TiN(111) having a complete layer of O at the next N positions with H on one O in three, as against amorphous SiO2 with 4.1 OH/nm², initial uptake of tricarbonyl(trimethylenemethane)ruthenium after the inhibitor acetic acid (100 Pa; a layer with a one-molecule gap in each cell wherever it stays), P_prec = 10 Pa by transition-state theory on r2SCAN+rVV10 (no better than guessing on published processes) (remark: this method missed its lab check on sticking probabilities; first steps on ideal surfaces, not a film's selectivity; one patch of a glass that a learned potential made; the limits are for a further step that takes 1 s or no time; the reference surface relaxed to a lower form; the slab has a lower form; this approach missed its lab check on selectivity; uptake on oxidised TiN is rough) → lower limit of the base-10 logarithm of the rate of uptake on oxidised TiN relative to that on SiO2 at 250 °C -0.2, upper bound on log10(rox-TiN/r_SiO2) at 250 °C 2.1